Simulation summary

[harmonic transition-state theory on RPBE//rev-vdW-DF2] elementary step OSiO* → SiO* + O* at the Al/Ir-terminated (110) surface of IrAl: log10 of the forward rate constant in s⁻¹ (200 °C) = -3.5, log10 of the forward rate constant in s⁻¹ (300 °C) = -0.6, log10 of the forward rate constant in s⁻¹ (400 °C) = 1.5
[harmonic transition-state theory on rev-vdW-DF2] CH3CH(CH3)NCH* dissociation into CH3CH(CH3)N* and CH* on the Al/Ni-terminated NiAl(110) surface (remark: this method missed its lab check on barriers): log10 of the forward rate constant in s⁻¹ (200 °C) = 2.2, log10 of the forward rate constant in s⁻¹ (300 °C) = 4.0, log10 of the forward rate constant in s⁻¹ (400 °C) = 5.3, log10 of the backward rate constant in s⁻¹ (300 °C, per site at unit coverages) = 1.8
[harmonic transition-state theory on optB88-vdW//rev-vdW-DF2] the reaction Mo((CH3)3CN)2(N(CH3)2)2* → Mo((CH3)3CN)2(CH3NCH2)(N(CH3)2)* + H* on Mo(110) precovered with 9.1 O per nm², 1.75 nm² cell (remark: the same calculation in rev-vdW-DF2 missed its lab check on clean surfaces' barriers; the layer rearranges into a higher form than its reference, and a lower one may exist; the barrier may be too high, as the path starts above the reactants' lowest state; may be too fast, as any rise to the separated fragments isn't counted): log10 of the forward rate constant in s⁻¹ (200 °C) = 8.0, log10 of the forward rate constant in s⁻¹ (300 °C) = 8.9, log10 of the forward rate constant in s⁻¹ (400 °C) = 9.5
[harmonic transition-state theory on r2SCAN+rVV10//rev-vdW-DF2] reaction HBr* + O* → OH* + Br* on Mo/N-terminated β-Mo2N(001) (remark: the same calculation in rev-vdW-DF2 missed its lab check on barriers; no saddle, as the path falls straight to the products): log10 of the forward rate constant in s⁻¹ (200 °C, per site at unit coverages) = 12.6, log10 of the forward rate constant in s⁻¹ (300 °C, per site at unit coverages) = 12.7, log10 of the forward rate constant in s⁻¹ (400 °C, per site at unit coverages) = 12.8, log10 of the backward rate constant in s⁻¹ (300 °C, per site at unit coverages) = -3.7